Simulation summary

- an O vacancy with added 2 H near the interface of amorphous Al2O3 on amorphous InGaZn4O7, 0.2 Å into the amorphous InGaZn4O7 from interface 2: TASK (remark: one site in one model; shallow levels aren't counted; the passivant doesn't stay bonded at the defect; includes a wider rearrangement of the stack) stable charge state at the VBM of amorphous InGaZn$_{4}$O$_{7}$ 4 e, q(E$_{F}$ = E$_{CBM}$), a-InGaZn$_{4}$O$_{7}$ 2 e
- interstitial O near the a-HfO$_{2}$/a-InGaZn$_{4}$O$_{7}$ interface, within amorphous InGaZn$_{4}$O$_{7}$ at 7.1 Å from interface 1, bonding changes from 1 In + 1 O + 1 Zn at charge 0 to 1 Ga + 1 In + 1 Zn at charge -2: TASK (remark: one site in one model; shallow levels aren't counted; the defect moves or rebonds away from this site) stable charge state at the VBM of amorphous InGaZn$_{4}$O$_{7}$ 0.00 e, q(E$_{F}$ = E$_{CBM}$), a-InGaZn$_{4}$O$_{7}$ -2 e